Within SevenNet-0 (machine-learned potential), Ca2BiF (P4/nmm) is found to have an energy of formation of -1.91 eV/atom.

Within PBEsol, YNi$_2$Zn$_4$ (I4/mmm) is found to have an energy of formation of -0.30 eV/atom.

Within MACE-MPA-0 (machine-learned potential), HfZr$_7$Pt$_2$Cu$_2$ (Cm) is found to have an energy of formation of -0.45 eV/atom.

Within HSE06, CaCrO$_4$ (calcium chromate) (Imma) is found to have an energy of formation of -2.16 eV/atom. In experiments on CaCrO4 (I41/amd), the formation enthalpy is -1379 kJ/mol (298.15 K).

Mg$_3$PtAl$_3$Ge$_2$ (P$\bar{6}$2m) was studied in r2SCAN+SOC, where its energy of formation equals -0.50 eV/atom.

Within LDA, Hf2Al (P63/mmc) is found to have an energy of formation of -0.29 eV/atom.

Hf$_4$ZrTi$_3$O$_4$ (Cm) was studied in MACE-MPA-0 (machine-learned potential), where its energy of formation equals -1.79 eV/atom.

Within PBEsol, YScZr$_6$Cu$_4$ (I4mm) is found to have an energy of formation of -0.11 eV/atom.

Al$_3$B$_2$P$_4$As (Cm) was studied in r2SCAN, where its energy of formation equals -0.40 eV/atom.

Within TM, Ti8MoWRh6 (I4/mmm) (remark: doubtful: it includes the strain energy of another functional's geometry) is found to have an energy of formation of -0.60 eV/atom.

Within r2SCAN, Ti2FeIr (P4/mmm) is found to have an energy of formation of -0.65 eV/atom.

Within MACE-MPA-0 (machine-learned potential), ZrSn$_3$S$_4$Se$_4$ (C2/m) is found to have an energy of formation of -0.60 eV/atom.

Within r2SCAN, LaAlGe$_2$ (P$\bar{3}$m1) is found to have an energy of formation of -0.63 eV/atom.

Hf6PdRhCo2Cu2Al6 (P-6) was studied in r2SCAN, where its energy of formation equals -0.63 eV/atom.

Within RPA@r2SCAN, LiBSe$_2$ (I$\bar{4}$2d) is found to have an energy of formation of -0.71 eV/atom.

Within PBEsol, W2Pt6Cu3Ag (I4mm) is found to have an energy of formation of -0.19 eV/atom.

KZn4Bi3 (R-3m) was studied in HSE06 (remark: doubtful: it includes the strain energy of another functional's geometry), where its energy of formation equals -0.08 eV/atom.

Within PBEsol, In$_5$AlN$_3$As$_3$ (P31m) is found to have an energy of formation of 0.02 eV/atom.

BeHgPb$_2$S$_4$ (P$\bar{4}$2m) was studied in r2SCAN, where its energy of formation equals -0.46 eV/atom.

BaSr (P$\bar{3}$m1) was studied in HSE06 (remark: doubtful: it includes the strain energy of another functional's geometry), where its energy of formation equals 0.02 eV/atom.

Within LDA, CsRbPbCd$_2$Se$_4$ (Cm) (remark: doubtful: it includes the strain energy of another functional's geometry) is found to have an energy of formation of -0.78 eV/atom.

Au$_4$Cu$_4$Ge (I4/mmm) was studied in r2SCAN+SOC (remark: doubtful: it includes the strain energy of another functional's geometry), where its energy of formation equals 0.05 eV/atom.

Co2Pt6Ni (Fmmm) was studied in BEEF-vdW (remark: doubtful: it includes the strain energy of another functional's geometry), where its energy of formation equals -0.08 eV/atom.

Within MACE-MPA-0 (machine-learned potential), Mg$_2$HgHf$_3$Ti$_3$Ag$_3$ (Cmm2) is found to have an energy of formation of -0.10 eV/atom.